According to r2SCAN+rVV10, wurtzite Al0.67Sc0.33N with Ga on 8.33% of the cation sites ((0001) film at +3% biaxial strain, one quasi-random Al28Sc16Ga4N48 cell) has an ECN(Al) of 4.0, an average bond distance of Al to its bonded neighbors of 1.927 angstrom, an ECN(Sc) of 4.2, an average bond distance of Sc to its bonded neighbors of 2.110 angstrom, an ECN(Ga) of 3.9 and an average bond distance of Ga to its bonded neighbors of 1.979 angstrom.